We ran r²SCAN+rVV10 on acetylacetone (enol) adsorbed on a free monolayer of h-BN (associative (non-dissociative) adsorption at 0.74 nm⁻²) and found that its deformation energy of the substrate is 0.01 eV, its adsorbate distortion energy is 0.01 eV, its adsorbate-slab interaction energy, excluding deformation energies is -0.55 eV and its nonlocal dispersion contribution to the adsorption energy is -0.33 eV. When aqueous [MoCl3(OH)(H2O)2]⁻ (octahedral, quartet) is calculated with B3LYP-D4/C-PCM with no outer waters, the distance from the most positive H to its bonded O atom is 0.972 Å, the zero-point energy (ZPE) is 169.5 kJ/mol and the CN_Mo is 6.